Simulation summary

Compound & Theory & Remark & Activation energy relative to the separately adsorbed reactants [eV] \\
\hline
Langmuir–Hinshelwood step NbF* + H* → Nb* + HF* on Si-terminated NbSi2(10-12) & rev-vdW-DF2 & this method missed its lab check; only an estimate, as no saddle converged; the top lies below the separated reactants or products & 2.31 \\